First-principles data

Task: estimate the GGA-PBE result for MnCdCu4Si2Se8 in Pm.
Answer: volume 23.2 Å³/atom

Task: estimate the PET-OMat-S (machine-learned potential) result for Hf$_{2}$RuNi in Immm, No. 71.
Answer: shear modulus (Hill average) 53.17 GPa, Young's modulus (Hill average) 144.3 GPa, highest zone-centre vibration of the computed cell 192.6 cm⁻¹, energy relative to the P4/mmm order 8.030 meV/atom, Poisson's ratio (Hill average) 0.357 and longitudinal speed of sound in a polycrystal 4.298 km/s